Simulation summary

| compound | symmetry | case | functional | interatomic separation r(Cl-Be) for the 3 Be atoms closest to Cl [Å] | Cl–Be bond-stretching force constant (3 nearest Be neighbours) [eV/Å²] | Cl–Be distance (4th nearest Be atom) [Å] | Cl–Be stretching force constant for the 4th nearest Be atom [eV/Å²] |
|---|---|---|---|---|---|---|---|
| wurtzite BeO | P63mc | Cl on O's site, charge +1 | DFT (PBEsol) | 1.97 | 6.3 | 2.03 | 3.9 |